Calculated properties

Within RPBE//r2SCAN+rVV10, the reaction C4H10N* + H2 → BuNH2 + H* at a full inhibitor layer of butylamine (bound by BuNH2 → C4H10N* + ½ H2; 2.5 per nm²) on clean Ru(0001) (supercell area of 1.57 nm²) (remark: r2SCAN+rVV10 missed its lab check on layers' densities and losses) is found to have a reaction energy (from the separated reactants to the adsorbed products) of -1.24 eV, a reaction energy (from the separated reactants to the separated products) of -1.33 eV and a desorption energy of the gaseous product of -0.09 eV.
The reaction O-H* + Mn(EtCp)2 → O-Mn(EtCp)* + EtCpH (Mn(EtCp)2 = bis(ethylcyclopentadienyl)manganese) on amorphous SiO2 with 4.1 OH per nm² (1.45 nm² cell) was studied in rev-vdW-DF2//r2SCAN+rVV10 (remark: not checked against measurements; one patch of a glass that a learned potential made; the gas's spin state is unsure; the slab has a lower form), where its reaction energy (from the separated reactants to the adsorbed products) equals -1.58 eV, its reaction energy (from the separated reactants to the separated products) equals -0.36 eV and its reaction energy (from the separated reactants to the separated products, with the surface annealed) equals -0.62 eV.
Within r2SCAN+rVV10, the reaction SiH3(NSi2H6) → SiH3* + NSi2H6* at a full inhibitor layer of aniline (bound by aniline → C6H6N* + ½ H2; 4.5 per nm²), less one molecule per cell, on clean TiN(100) (supercell area of 1.78 nm²) (remark: not checked against measurements) is found to have a reaction energy (from the separated reactants to the adsorbed products) of -0.88 eV.
The reaction Ru(tmm)(CO)3 → Ru(tmm)(CO)2* + CO (Ru(tmm)(CO)3 = tricarbonyl(trimethylenemethane)ruthenium) at a full inhibitor layer of aniline (bound by aniline → C6H6N* + H*; 1.7 per nm²) on HfO₂ (amorphous, bare surface) (supercell area of 1.19 nm²) was studied in ωB97M-V//r2SCAN+rVV10 (remark: not checked against measurements; one patch of a glass that a learned potential made), where its reaction energy (from the separated reactants to the adsorbed products) equals 0.26 eV and its reaction energy (from the separated reactants to the separated products) equals 0.38 eV.
Within rev-vdW-DF2//r2SCAN+rVV10, the reaction [C6H6N]* + MoCl5 → Cl* + [C6H6N]MoCl4* at a full inhibitor layer of aniline (bound by aniline → C6H6N* + ½ H2; 3.9 per nm²) on clean Cu(100) (supercell area of 1.01 nm²) (remark: not checked against measurements) is found to have a reaction energy (from the separated reactants to the adsorbed products) of -1.38 eV.
Within optB88-vdW//r2SCAN+rVV10, the reaction [C4H9S]* + SiH2I2 → I* + [C4H9S]SiH2I at a full inhibitor layer of butanethiol (bound by BuSH → C4H9S* + ½ H2; 6.1 per nm²) on clean W(110) (supercell area of 1.48 nm²) (remark: not checked against measurements) is found to have a reaction energy (from the separated reactants to the separated products) of 0.43 eV.